Simulation summary

interstitial hydrogen in amorphous InGaZnO₄ quenched at 270 K/ps, averaged over 6 sites with the hydroxyl O coordinated by 2 In and 1 Zn
functional: HSE
remark: a learned potential made the glass; not checked against measurements
lowest one-hop O–O proton transfer barrier, q = +1: 0.65 eV